DFT results

| formula | case | functional | remark | result |
|---|---|---|---|---|
| gaseous ZnMe(vinyl) | name: methyl(vinyl)zinc | ωB97M-V//ωB97X-D3(BJ) | not checked against measurements | IP_vert 9.54 eV; AIE 8.95 eV |
| gaseous InF3(C2H4) | name: (ethylene)trifluoroindium | r²SCAN-D4//ωB97X-D3(BJ) | not checked against measurements | IP_vert 11.54 eV; AIE (cation rearranges) 9.98 eV; EA (vertical) 0.58 eV; EA (adiabatic) 2.05 eV; VDE of the anion 3.26 eV |
| gaseous BaCl | name: barium monochloride | ωB97M-V//ωB97X-D3(BJ) | not checked against measurements | IP_vert 4.87 eV; AIE 4.87 eV; EA (vertical) 0.94 eV; EA (adiabatic) 1.01 eV; VDE of the anion 0.99 eV |
| gaseous InMe2(NCO) | name: (isocyanato)dimethylindium | B2GP-PLYP-D3(BJ)//ωB97X-D3(BJ) | not checked against measurements | IP_vert 9.78 eV; AIE 8.93 eV; EA (adiabatic) 0.95 eV; VDE of the anion 1.88 eV |
| gaseous Mo(NtBu)2 | name: bis(tert-butylimido)molybdenum | PBE0-D3(BJ)//ωB97X-D3(BJ) | not checked against measurements; a ground state's spin is unsure | IP_vert 6.28 eV; AIE 6.14 eV; EA (vertical) 0.90 eV; EA (adiabatic) 1.31 eV |
| gaseous SiMe(NMe2)2 | name: bis(dimethylamido)(methyl)silicon | ωB97M-V//ωB97X-D3(BJ) | not checked against measurements | IP_vert 6.30 eV; AIE 5.00 eV; EA (vertical) 0.20 eV; EA (adiabatic) 1.03 eV; VDE of the anion 1.61 eV |
| gaseous SO2F | name: fluorodioxosulfur | r²SCAN-D4//ωB97X-D3(BJ) | not checked against measurements | IP_vert 11.85 eV; AIE 10.70 eV; EA (vertical) 2.66 eV; VDE of the anion 4.07 eV |
| gaseous CHBr3 | name: tribromomethane | PBE0-D3(BJ)//ωB97X-D3(BJ) | - | IP_vert 10.02 eV |
| gaseous Nb(O)H2 | name: dihydridooxoniobium | ωB97M-V//ωB97X-D3(BJ) | not checked against measurements | IP_vert 8.41 eV; EA (vertical) 0.95 eV; EA (adiabatic) 1.53 eV; VDE of the anion 1.91 eV |
| gaseous Mo(O)H2 | name: dihydridooxomolybdenum | ωB97M-V//ωB97X-D3(BJ) | not checked against measurements | IP_vert 9.46 eV; AIE 8.33 eV; EA (vertical) 1.34 eV |
| gaseous Mo(NtBu)F2 | name: (tert-butylimido)difluoromolybdenum | ωB97M-V//ωB97X-D3(BJ) | not checked against measurements | IP_vert 8.43 eV; AIE 7.93 eV; EA (vertical) 1.19 eV; EA (adiabatic) 1.29 eV; VDE of the anion 1.34 eV |
| gaseous ZrI | name: zirconium monoiodide | PBE0-D3(BJ)//ωB97X-D3(BJ) | a ground state's spin is unsure | IP_vert 6.55 eV |
| gaseous ZnCl(iPr-amd) | name: chloro(N,N'-diisopropylacetamidinato)zinc | r²SCAN-D4//ωB97X-D3(BJ) | not checked against measurements | IP_vert 7.58 eV; AIE 7.37 eV; EA (adiabatic) 0.28 eV; VDE of the anion 1.53 eV |
| gaseous Mo(iPrCp)H | name: hydrido(isopropylcyclopentadienyl)molybdenum | ωB97M-V//ωB97X-D3(BJ) | not checked against measurements; a ground state's spin is unsure | IP_vert 6.41 eV; AIE 6.06 eV; EA (vertical) 0.53 eV; EA (adiabatic) 0.83 eV; VDE of the anion 1.02 eV |
| gaseous GaF3(OMe2) | name: (dimethyl ether)trifluorogallium | B2GP-PLYP-D3(BJ)//ωB97X-D3(BJ) | not checked against measurements | IP_vert 12.41 eV; first adiabatic ionization energy (cation fragmented but still loosely held together) 10.82 eV; AEA (anion consists of loosely bound fragments) 0.74 eV; VDE of the anion (dissociated into weakly bound fragments) 3.49 eV |
| gaseous SnMe3(tBu) | name: (tert-butyl)trimethyltin | B2GP-PLYP-D3(BJ)//ωB97X-D3(BJ) | not checked against measurements | IP_vert 8.47 eV; AIE 7.58 eV |